First-principles data

Formula & Space group & Method & Net magnetic moment [μB per atom] \\
\hline
La$_{2}$ZnMnO$_{6}$ & R$\bar{3}$ & r²SCAN+U & 0.00 \\
MgCo$_{4}$(P$_{2}$O$_{7}$)$_{4}$ & P1 & r²SCAN+U & 0.00 \\